At the PET-OMat-S (machine-learned potential) level, a neutral vacancy on the Al sublattice (6-fold site) in monoclinic Al3 In1 Mg2 O8 (No. 12) (28-atom host supercell, chemical potentials taken from the elemental phases) shows an E_f of 11.26 eV. According to r²SCAN, a neutral vacancy on the Ti sublattice (site 3 of 3) in trigonal Cr2 N6 Nb1 Ti3 (No. 156) (48-atom host supercell, chemical potentials taken from the elemental phases) has an E_f of 3.14 eV.